At the DFT-LDA level, TiTaMoCo in F-43m shows a theoretical band gap of 0.00 eV.